Computed values

Task: estimate the LAK ΔSCF on r2SCAN geometries result for the metal atom (of those within 4 Å) whose 1s level changes most at an O vacancy (charge +2) in amorphous InGaZnO4 generated with a cooling rate of 3 K/ps (remark: not checked against measurements; a learned potential made the glass; some sites aren't minima in HSE06; some sites include a lasting rearrangement of the glass).
Answer: 1σ of the Ga 2p CLS (N = 6 sites with Ga as that atom) 0.52 eV